First-principles data

The etch step (*O)SiF(CH3)2 + HF(g) + NH3(g) → *OH + NH3(g) + SiF2(CH3)2(g) (HF breaking the last Si-O back bond, with NH3 as the proton's relay) on hydroxylated (101) face of α-cristobalite (SiO2) bearing 4.9 Q³ silanols per nm² (in-plane cell area of 1.63 nm²) was studied in rev-vdW-DF2//r2SCAN+rVV10 (remark: r2SCAN+rVV10 missed its lab check on barriers; a barrierless path may exist; a higher saddle may lie on the way; a proton is already shared or passed in the adsorbed state), where its activation energy from the adsorbed state equals 1.02 eV and its overall energy barrier (largest increase from any state to a subsequent one, including desorption) equals 1.74 eV.
The etch step (*N)SiF3 + CH3F(g) → *N(CH3) + SiF4(g) (CH3F breaking the last Si-N back bond; once the site has reacted with 2 HF) on β-Si3N4(0001) at surface densities of 6.0 F nm⁻² and 6.0 NH nm⁻² (in-plane cell area of 1.50 nm²) was studied in HSE06-D3(BJ)//r2SCAN+rVV10 (remark: r2SCAN+rVV10 missed its lab check on barriers), where its activation energy from the adsorbed state equals 3.44 eV, its transition-state energy minus the sum of the isolated reactant energies equals 3.09 eV, its E_a,rev (from adsorbed products) equals 4.13 eV and its overall energy barrier (largest increase from any state to a subsequent one, including desorption) equals 3.44 eV.
Within r2SCAN+rVV10, the etch step *Zn + *SH + HCl(g) → *Zn-Cl + H2S(g) (HCl turning SH into H2S; once the site has reacted with 1 HCl) on sphalerite-type ZnS(110), clean surface (cell area 1.22 nm²) (remark: not checked against measurements; a barrierless path may exist) is found to have an activation energy from the adsorbed state of 0.84 eV and a relative energy of the transition state, with the separated reactants as zero of 0.17 eV.
Within HSE06-D3(BJ)//r2SCAN+rVV10, the ligand transfer F* + Si(CH3)4 → CH3* + SiF(CH3)3, which hands CH3 to a top Y atom (originally bonded to 8 F) on (010)-oriented YF3 surface (cell area 1.66 nm²) (remark: r2SCAN+rVV10 missed its lab check on barriers) is found to have an activation energy from the adsorbed state of 2.29 eV, a relative energy of the transition state, with the separated reactants as zero of 1.80 eV, a reverse activation barrier relative to the adsorbed products of 1.30 eV and an overall barrier including desorption (largest rise from any state to a later one) of 2.29 eV.